Calculated properties

r²SCAN with semicore states gives a Zn atom (bonded to 5 O at 1.98 to 2.26 Å) in amorphous InGaZnO$_4$ with a low mass density of 4.75 g cm⁻³ (no defects, quench #8) (remark: such values missed their lab check; a learned potential made the glass) a quadrupole coupling C_Q of ⁶⁷Zn of 22.4 MHz.